DFT results

crystal  space group  method  r2SCAN resistivity of a square wire of width 8 nm at 300 K [μΩ·cm]
FeB₂ (iron boride)  No. 59  r²SCAN  46.9
Zr₂NiAs₂ (zirconium nickel arsenide)  No. 194  r²SCAN  90.0
intermetallic Tb₂MgNi₆Al₉  No. 191  r²SCAN  13.7
CsK₇Br₂ (cesium potassium bromide)  No. 166  r²SCAN  24.7
AsHf₃Se₂  No. 189  r²SCAN  41.6
intermetallic Tm₂Au₂Sn  No. 136  r²SCAN  40.2
Ni₄Be₄P (nickel beryllium phosphide)  No. 160  r²SCAN  23.5
LiZr3N4  I4/mmm  r²SCAN  34.5
Hf₂TlC (hafnium thallium carbide)  No. 166  r²SCAN  19.2
Zr₂O (zirconium oxide)  No. 58  r²SCAN  42.1